Computed values

bare Co(0001), H2 adsorbed on a full inhibitor layer of acetylacetone (enol) (bound by Hacac → C5H7O2* + ½ H2; 2.7 per nm²), 1.47 nm² cell | transition-state theory on r²SCAN+rVV10 (remark: this method missed its lab check on layers' densities and losses) | lg(k_des/s⁻¹), molecular desorption, T = 450 °C 13.2
hydroxylated m-ZrO₂(1̄11), bridging OH coverage 4.5 nm⁻², MoCl5 adsorbed on a full inhibitor layer of ethanol (bound by EtOH + OH* → C2H5O* + H2O; 4.5 per nm²), slab cell with a surface area of 1.33 nm² | transition-state theory on rev-vdW-DF2//r²SCAN+rVV10 (remark: not checked against measurements; with estimated vibrations) | lg(k_des/s⁻¹), molecular desorption, T = 250 °C 12.7